Simulation summary

| compound | space group | case | theory | remark | result |
|---|---|---|---|---|---|
| KTlO | C2/m | (100)-oriented surface, top layer K, then Tl | r2SCAN | - | outward relaxation of surface K atoms relative to the slab center -0.04 Å |
| Ge0.625Sn0.375Se | Pnma | configurationally random alloy | HSE06 | - | theoretical band gap 1.31 eV |
| AgIn0.1Al0.9O2 | R-3m | configurationally random alloy | r2SCAN | - | formation energy -2.07 eV per atom |
| InGa2Te3 | C2/m | N_Te, 4i position, fractional coordinates 0.15, 0, 0.05 | r²SCAN+rVV10 with HSE06 band edges | - | ε(0/1+) − Ev 0.01 eV; Ec − ε(0/1+) 1.61 eV; ε(1−/0) − Ev 0.23 eV; Ec − ε(1−/0) 1.39 eV |
| CuGaAl4Se8 | P-42m | (103)-oriented surface, top layer half a layer of CuGa, then 2 Se, from the bulk band edges | r2SCAN | - | electron affinity (EA) 3.94 eV |
| Sr6Al7O16F | I-42d | (110) surface, ending in O (out of AlO) over half a plane of Al2O4, Al, O, SrO2, Al (out of AlO) and Sr | r2SCAN | - | outward relaxation of surface O atoms relative to the slab center -1.31 Å |
| kesterite Ag2ZnSnTe4 | - | Sn_Zn | r²SCAN+rVV10 with HSE06 band edges | further charges may be stable | zero-phonon line energy E_ZPL for capture of a hole by the defect with charge 0 0.53 eV; Franck–Condon shift for hole capture at charge 0 0.31 eV; average phonon energy ⟨ħω⟩ for hole trapping at a defect of charge 0 10 meV; classical hole capture barrier from the configuration coordinate diagram (initial charge 0) 0.04 eV |
| Si2SeS3 | Cm | H_i, in the growth limit that most favours this defect | r²SCAN+rVV10 with HSE06 band edges | - | formation energy E_f of the defect with charge +1 for a Fermi level at the top of the valence band 0.26 eV; formation energy E_f of the defect with charge 0 for a Fermi level at the top of the valence band 2.70 eV; formation energy E_f of the defect with charge -1 for a Fermi level at the top of the valence band 4.23 eV |
| CsAg5Te3 | P42/mnm | Cd_Ag, 4g site at (0.18, 0.82, 0), under growth conditions most favorable to the defect | r²SCAN+rVV10 with HSE06 band edges | - | formation energy E_f of the defect with charge +1 for a Fermi level at the top of the valence band 0.01 eV; formation energy E_f of the defect with charge 0 for a Fermi level at the top of the valence band 0.52 eV |
| BaLa2In2O7 | P42/mnm | (001) surface, ending in Ba2O2 over O, from the bulk band edges | r2SCAN | - | ionisation energy 3.82 eV |
| Zn3BeTe4 | I-42m | Li_Zn, crystallographic site 2a located at 0, 0, 0 | HSE06 | - | ε(1−/0) − Ev 0.07 eV; Ec − ε(1−/0) 2.72 eV |
| C7H4BClF3KO | P21/c | - | r²SCAN+rVV10 | - | layer exfoliation energy 12.2 meV Å⁻²; energy cost per atom of exfoliating a layer 8 meV atom⁻¹; monolayer IP 6.06 eV; electron affinity of an isolated layer 3.04 eV |
| chromium tetrafluoride | C2/c | - | r²SCAN+U+rVV10 | - | total magnetic moment per atom 0.00 Bohr magnetons per atom |
| Na4CoO4 | P-1 | (110) surface, ending in Na over O, from the bulk band edges | r²SCAN+U | - | electron affinity (EA) 2.26 eV |
| Li4GeO4 | Cmcm | Li vacancy, site 8g at 0.15 0.27 0.25, in the growth that favours it most | r²SCAN with HSE06 band edges | further charges may be stable | formation energy E_f of the defect with charge 0 for a Fermi level at the top of the valence band 1.52 eV; formation energy E_f of the defect with charge -1 for a Fermi level at the top of the valence band 3.04 eV |
| Na14Cd2O9 | P-3 | Na_i | DD-RSH-CAM | - | ε(0/1+) − Ev 4.77 eV; Ec − ε(0/1+) 0.09 eV |